Task: estimate the hybrid DFT (HSE06) result for LiAl₃Si₂N₆ [Pmc2₁].
Answer: ΔEf -1.33 eV atom⁻¹

Task: estimate the DFT (r2SCAN) result for MnFe [Imma].
Answer: ΔEf 0.10 eV atom⁻¹

Q: What does r2SCAN+rVV10 give for LaNdMn₂As₂Te₂ [Pmm2]?
A: The ΔEf is -1.23 eV atom⁻¹.

Task: estimate the DFT (r2SCAN) result for FeIr₅ [Cmmm].
Answer: ΔEf -0.06 eV atom⁻¹

Q: What does r2SCAN+U give for rutile VO2 [P42/mnm]?
A: The ΔEf is -2.44 eV atom⁻¹.
In the lab, it shows a formation enthalpy of -713 kJ/mol (tetragonal).

Task: estimate the r2SCAN+rVV10 result for defect chalcopyrite zinc aluminum telluride.
Answer: ΔEf -0.55 eV atom⁻¹

Q: What does DFT (r2SCAN) give for BiOsO₄ [Cmcm]?
A: The ΔEf is -1.23 eV atom⁻¹.

Task: estimate the r2SCAN+rVV10 result for TaBF₈ [P2₁].
Answer: ΔEf -3.30 eV atom⁻¹

Q: What does DFT (r2SCAN) give for Ca₂(C₂O₄)(O₂) [C2/m]?
A: The ΔEf is -1.92 eV atom⁻¹.
Experimentally, CaCO3 (R-3c) has a formation enthalpy of -1207.6 kJ/mol (298 K).

Task: estimate the DFT-PBEsol result for Nb₂VN₃ [P-3m1].
Answer: ΔEf -1.27 eV atom⁻¹

Task: estimate the DFT (r2SCAN) result for W2Re3C [P-6m2].
Answer: ΔEf 0.08 eV atom⁻¹

Task: estimate the r2SCAN+rVV10 result for LiHg₄SbTe₃ [P-43m].
Answer: ΔEf -0.21 eV atom⁻¹

Task: estimate the DFT (r2SCAN) result for Sr₃InRuO₆ [R-3c].
Answer: ΔEf -2.35 eV atom⁻¹

Task: estimate the r2SCAN+U result for ZnCrF₄ [P2/c].
Answer: ΔEf -2.62 eV atom⁻¹

Task: estimate the r2SCAN+U result for LuFeO₃ [R3c].
Answer: ΔEf -2.80 eV atom⁻¹

Q: What does DFT (r2SCAN) give for Hf₅FePd₁₄ [P4/m]?
A: The ΔEf is -0.79 eV atom⁻¹.

Q: What does hybrid DFT (HSE06) give for Na₂Cd₂ZrO₅ [P-1]?
A: The ΔEf is -1.98 eV atom⁻¹.

Q: What does r2SCANh give for Ca3N2 [Ia-3]?
A: The ΔEf is -0.93 eV atom⁻¹.
In experiments on Ca3N2 (Ia-3), the formation enthalpy is -108.2 kcal/mol, or -0.9384 eV/atom (298 K).

Q: What does DFT (r2SCAN) give for Sc3NbC2O2 [P4/mmm]?
A: The ΔEf is -1.99 eV atom⁻¹.

Task: estimate the DFT (r2SCAN) result for RbSnAs [P6₃mc].
Answer: ΔEf -0.48 eV atom⁻¹

Task: estimate the DFT (r2SCAN) result for Mg₃FeInN₄ [P2₁/c].
Answer: ΔEf -0.56 eV atom⁻¹

Q: What does r2SCAN+rVV10 give for SbAsSe4 [P1]?
A: The ΔEf is -0.14 eV atom⁻¹.

Task: estimate the DFT (r2SCAN) result for Cs₄Fe₂Mo₂O₁₁ [P2₁/m].
Answer: ΔEf -2.05 eV atom⁻¹

Task: estimate the r2SCAN+rVV10 result for Ga₃TiS₆ [P-31m].
Answer: ΔEf -1.00 eV atom⁻¹